First-principles data

Au3AgIn3Bi2 (C2221), on the lattice of Au3AgIn3Sb2 by BLYP -> density of states within about 0.4 eV of the Fermi level 0.353 states/eV per atom
trigonal Ni-Al compound NiAl<sub>4</sub> (P3<sub>1</sub>21) by HSE -> density of states within about 0.4 eV of the Fermi level 0.288 states/eV per atom
monoclinic tantalum tungsten molybdenum sulfide (TaWMo<sub>2</sub>S<sub>8</sub>) (Cm), -3.6% equibiaxial strain in (100), other strain components zero by GFN1-xTB (tight binding) -> density of states within about 0.4 eV of the Fermi level 0.371 states/eV per atom, energy relative to the unstrained cell 31.32 meV/atom, mean in-plane stress, positive in tension -8.811 GPa
trigonal As2 Sn2 Te5 (P-3m1), P-3m1 ordering, 14% unlike pairs by DFT-LDA -> density of states within about 0.4 eV of the Fermi level 0.257 states/eV per atom